Calculated properties

We ran MACE-MPA-0 (machine-learned potential) on TiMo3S4Se4 [No. 156] (remark: doubtful: it includes the strain energy of another functional's geometry) and found that its formation energy is -0.81 eV per atom. When Cu2PtAl3 [No. 123] is calculated with r2SCAN meta-GGA, the density is 8.267 g/cm³, the mean distance to the nearest neighbour is 2.594 Å, the lattice constant a is 3.094 Å, the lattice constant c is 8.461 Å and the mean distance from the Cu site to its 8 nearest neighbours is 2.591 Å. When stannite-type Cu2CdSnSe4 (ε_[100] = -1%, uniaxial) is calculated with HSE06 hybrid DFT, the computed band gap is 0.64 eV. Experimentally, unstrained Cu2CdSnSe4 (tetragonal, I-42m) has a band gap of 0.96 eV. We ran TASK on NaCdF3 [No. 161] and found that its onset of strong absorption (10 per μm) is 7.409 eV, its reflectance at 589 nm is 2.033 %, its refractive index at 589 nm is 1.333, its extinction coefficient at 589 nm is 0.000, its refractive index at 193 nm is 1.450 and its extinction coefficient at 193 nm is 0.001. We ran DFT (PBEsol) on Lu2SbBi [No. 166] and found that its elastic constant C13 is 48.96 GPa, its elastic constant C33 is 95.52 GPa, its elastic constant C44 is 55.46 GPa, its Poisson's ratio (Hill average) is 0.258, its longitudinal speed of sound in a polycrystal is 3.355 km/s and its transverse speed of sound in a polycrystal is 1.917 km/s. We ran PET-OMAD-S (machine-learned potential) on SrGeTe2 [No. 123] and found that its elastic constant C44 is 9.45 GPa, its Poisson's ratio (Hill average) is 0.257, its longitudinal speed of sound in a polycrystal is 3.422 km/s, its transverse speed of sound in a polycrystal is 1.956 km/s and its elastic Debye temperature is 205.0 K. We ran GFN1-xTB (tight binding) on Pb4HgTe5 [I4/mmm] (-2% biaxial strain in the (001) plane) and found that its energy relative to the unstrained cell is 21.62 meV/atom and its mean in-plane stress, positive in tension is -6.087 GPa. We ran HSE06 hybrid DFT on chalcopyrite CdGeAs2 [I-42d] (at 2 GPa) and found that its volume is 24.6 Å³ per atom.